According to LDA+SOC, the cubic VMnCoSi (110) surface (#216) (film 4.0 angstroms in thickness) (remark: doubtful: it includes the strain energy of another functional's geometry) has a surface energy of 2.67 J/m².
According to r²SCAN, the (110) surface of SnSe (I4/mmm) (12.1 Å film) has a surface energy of 0.15 J/m².
At the HSE12 level, the (10-10) surface of Mg6Pt2Ag (P-3m1) (8.0 Å film) (remark: doubtful: it includes the strain energy of another functional's geometry) shows a surface energy of 1.10 J/m².
According to r2SCAN+rVV10, the (10-10) surface of Hf3Ir2RhAl3 (P-62m) (12.4 Å film) has a surface energy of 2.64 J/m².
According to r2SCAN+D4+SOC, the hexagonal LiSrP (11-20) surface (#187) (film 8.5 angstroms in thickness) has a surface energy of 0.95 J/m².
According to PBEsol, the (001) surface of SrGeF6 (Fm-3m) (12.6 Å film) has a surface energy of 0.29 J/m².
At the PBEsol level, the rhombohedral Ti2Cr2C3N (11-20) surface (#166) (film 7.3 angstroms in thickness) shows a surface energy of 3.03 J/m².
At the HISS level, the rhombohedral Ca4Ag2Ga (10-11) surface (#166) (film 8.8 angstroms in thickness) (remark: doubtful: it includes the strain energy of another functional's geometry) shows a surface energy of 0.63 J/m².
According to HSE06, the tetragonal TaPd5Al4 (110) surface (#123) (film 4.2 angstroms in thickness) (remark: doubtful: it includes the strain energy of another functional's geometry) has a surface energy of 1.55 J/m².
According to MACE-MPA-0 (machine-learned potential), the tetragonal CuIn4 (001) surface (#125) (film 11.5 angstroms in thickness) has a surface energy of 0.36 J/m².
According to MACE-MPA-0 (machine-learned potential), the cubic TiNbVIr (110) surface (#216) (film 8.7 angstroms in thickness) has a surface energy of 2.26 J/m².
According to r2SCAN+SOC, the tetragonal Zr2MoGe2 (100) surface (#127) (film 13.6 angstroms in thickness) (remark: doubtful: it includes the strain energy of another functional's geometry) has a surface energy of 2.35 J/m².
According to vdW-DF-cx, the trigonal Ti3IrCo2 (10-10) surface (#164) (film 3.7 angstroms in thickness) (remark: doubtful: it includes the strain energy of another functional's geometry) has a surface energy of 2.76 J/m².
At the vdW-DF level, the tetragonal MoPt3Cu2 (101) surface (#123) (film 10.7 angstroms in thickness) (remark: doubtful: it includes the strain energy of another functional's geometry) shows a surface energy of 1.75 J/m².
According to PET-OMat-S (machine-learned potential), the orthorhombic InBi (010) surface (#59) (film 16.9 angstroms in thickness) has a surface energy of 0.20 J/m².
According to r²SCAN, the orthorhombic CaScNi2Al4 (010) surface (#38) (film 4.0 angstroms in thickness) has a surface energy of 1.57 J/m².